Simulation summary

crystal, system, theory, remark, ¹⁷O NMR quadrupolar coupling parameter C_Q [MHz]
"gallium zinc oxide (amorphous, 2 Ga per 1 Zn)", "O atom (bonded to 3 Ga; 3.57 Å from the defect) at interstitial H (charge -1; as a hydroxyl; nearest metals Ga at 2.3 Å, Zn at 2.4 Å, Ga at 2.5 Å, Ga at 2.5 Å and Zn at 2.7 Å)", HSE06 on r²SCAN geometries, such values missed their lab check; a learned potential made the glass; metals trap two of the electrons; includes a lasting rearrangement of the glass, 6.57